crystal & system & theory & remark & result \\
\hline
β-Si$_{3}$N$_{4}$(0001) with 6.0 Si-H/nm² and 6.0 NH/nm² & reaction Ru(dmbd)(CO)3 → Ru(dmbd)(CO)2* + CO (Ru(dmbd)(CO)3 = tricarbonyl(2,3-dimethylbutadiene)ruthenium), lateral cell area: 1.50 nm² & r2SCAN+rVV10 & this method missed its lab check on barriers & barrier height measured from the adsorbed state 2.40 eV; TS energy relative to separated reactants 1.77 eV \\
pristine Cu(111) & reaction Hf(MeCp)2Me2 → Hf(MeCp)2Me* + Me* (Hf(MeCp)2Me2 = dimethylbis(methylcyclopentadienyl)hafnium), lateral cell area: 1.48 nm² & optB88-vdW//r2SCAN+rVV10 & r2SCAN+rVV10 missed its lab check on barriers & barrier height measured from the adsorbed state 0.92 eV; TS energy relative to separated reactants -0.10 eV \\
(101) face of α-cristobalite (SiO$_{2}$) bearing 4.9 silicon–hydrogen bonds per square nanometer & reaction HfCp(NMe2)3 → Hf(C5H5)(NMe2)2* + NMe2* (opening one of the surface's Si-O bonds; HfCp(NMe2)3 = (cyclopentadienyl)tris(dimethylamido)hafnium), lateral cell area: 1.63 nm² & optB88-vdW//r2SCAN+rVV10 & r2SCAN+rVV10 missed its lab check on barriers; a lower path may exist & barrier height measured from the adsorbed state 2.77 eV; TS energy relative to separated reactants 1.93 eV \\
TiN (100), bare & reaction RuCpEt(CO)2 → Ru(C5H5)Et(CO)* + CO* (RuCpEt(CO)2 = dicarbonyl(cyclopentadienyl)(ethyl)ruthenium) at a full inhibitor layer of butanethiol (bound by BuSH → C4H9S* + ½ H2; 5.6 per nm²), less one molecule per cell,, lateral cell area: 1.78 nm² & r2SCAN+rVV10 & not checked against measurements; a higher saddle may lie on the way; a spectator ligand has slipped on or left its metal; an unconfirmed saddle; its electronic state is in doubt; the inhibitors move aside, over an unknown barrier; the reference layer relaxed to a lower form & barrier height measured from the adsorbed state 2.95 eV \\
native cobalt oxide, modelled as wurtzite CoO(0001) with 5.7 bridging OH/nm² & reaction O-H* + Mo(cht)(CO)3 → O-Mo(CO)3(cht·H)* (Mo(cht)(CO)3 = tricarbonyl(cycloheptatriene)molybdenum), lateral cell area: 1.40 nm² & r2SCAN+rVV10 & this method missed its lab check on barriers; includes a rearrangement of the surface; the adsorbed molecule has a nearly broken bond & barrier height measured from the adsorbed state 1.20 eV \\
(110) face of molybdenum with a half monolayer of atomic oxygen adsorbed in threefold hollow positions (2×1 periodicity) & reaction C4H9S* → C4H8 + S* + H* at a full inhibitor layer of butanethiol (bound by BuSH → C4H9S* + ½ H2; 5.0 per nm²), lateral cell area: 1.82 nm² & rev-vdW-DF2//r2SCAN+rVV10 & r2SCAN+rVV10 missed its lab check on layers' densities and losses & activation energy E$_{a}$ 1.32 eV; E$_{rxn}$, adsorbed final state 0.32 eV; reaction energy after desorption of the gaseous product 0.98 eV; by-product desorption energy 0.66 eV \\
pristine Ru(0001) & reaction Rh(acac)3 → Rh(acac)2* + acac* (Rh(acac)3 = tris(acetylacetonato)rhodium), lateral cell area: 1.57 nm² & optB88-vdW//r2SCAN+rVV10 & r2SCAN+rVV10 missed its lab check on barriers; crowded by its periodic images; from a constrained structure, not a true saddle; the adsorbed molecule has a nearly broken bond & barrier height measured from the adsorbed state 0.86 eV \\
a-HfO$_{2}$ (6.7 OH/nm²) & reaction O-H* + Si(nPr)Cl3 → O-Si(nPr)Cl2* + HCl (Si(nPr)Cl3 = trichloro(propyl)silane), lateral cell area: 1.19 nm² & HSE06-D3(BJ)//r2SCAN+rVV10 & r2SCAN+rVV10 missed its lab check on barriers; a higher saddle may lie on the way; includes a rearrangement of the surface; one patch of a glass that a learned potential made; other bonds change too; the saddle may be that of another motion & barrier height measured from the adsorbed state 0.43 eV \\
hydroxylated rutile SnO$_{2}$(110) with terminal and bridging OH at 4.7 and 4.7 per nm² respectively & reaction O-H* + Ru(dmbd)(CO)3 → O-Ru(CO)3(dmbd·H)* (Ru(dmbd)(CO)3 = tricarbonyl(2,3-dimethylbutadiene)ruthenium), lateral cell area: 1.29 nm² & rev-vdW-DF2//r2SCAN+rVV10 & r2SCAN+rVV10 missed its lab check on barriers; other bonds change too; sensitive to the slab's thickness; the saddle may be that of another motion & barrier height measured from the adsorbed state 1.16 eV; TS energy relative to separated reactants 0.63 eV \\
amorphous MoO$_{3}$, OH coverage 4.1 nm⁻² (native MoOx model) & reaction C4H12NOSi* + H2O → C4H13NOSi + OH* at a full inhibitor layer of bis(dimethylamino)dimethylsilane (bound by SiMe2(NMe2)2 + H* → SiC4H12N* + C2H7N; 2.0 per nm²), lateral cell area: 1.46 nm² & HSE06-D3(BJ)//r2SCAN+rVV10 & r2SCAN+rVV10 missed its lab check on layers' densities and losses; from a constrained structure, not a true saddle; one patch of a glass that a learned potential made & barrier height measured from the adsorbed state 1.85 eV; TS energy relative to separated reactants 1.03 eV \\
a-Al$_{2}$O$_{3}$ (7.2 OH/nm²) & reaction O-H* + SiPh(OMe)3 → O-SiPh(OMe)2* + MeOH (SiPh(OMe)3 = trimethoxy(phenyl)silane), lateral cell area: 2.22 nm² & HSE06-D3(BJ)//r2SCAN+rVV10 & r2SCAN+rVV10 missed its lab check on barriers; a higher saddle may lie on the way; an unconfirmed saddle; one patch of a glass that a learned potential made; the saddle may be that of another motion; the slab has a lower form & barrier height measured from the adsorbed state 1.18 eV; TS energy relative to separated reactants -0.53 eV \\
uncovered cubic TaN(100) in a distorted form & reaction pyridine → C5H4N* + H* (by C-H scission, with the H going to the surface's N), lateral cell area: 1.54 nm² & optB88-vdW//r2SCAN+rVV10 & r2SCAN+rVV10 missed its lab check on barriers; a structure isn't fully relaxed; its electronic state is in doubt; the ideal slab's distortion is peculiar to this cell & barrier height measured from the adsorbed state 1.77 eV; TS energy relative to separated reactants -0.49 eV \\